Pu3Sb [Pm-3m, no. 221] / r²SCAN+rVV10 / net magnetic moment: 4.63 μB per atom